DFT results

- CaYGaGeO$_6$(001) surface (P2$_1$): r2SCAN+rVV10 surface energy γ 1.61 J m-2
- FeCoPd$_{10}$ (P3m1), hydrogen interstitial: r²SCAN binding energy of an extra hydrogen atom to the host lattice 0.13 eV, ΔV on adding one H atom 3.2 Å³, H-induced change in net cell magnetic moment (one atom added) -0.72 Bohr magnetons, decrease in total magnetic moment on adding one H atom 0.72 Bohr magnetons
- BaAgZnAlTe$_4$ (I$\bar{4}$): r2SCAN+rVV10 energy relative to the most stable decomposition products 84 meV/atom
- NbCoGa$_5$ (P4/mmm), hydrogen interstitial: BEEF-vdW binding energy of an extra hydrogen atom to the host lattice -0.54 eV, ΔV on adding one H atom 13.0 Å³, H-induced change in net cell magnetic moment (one atom added) 0.00 Bohr magnetons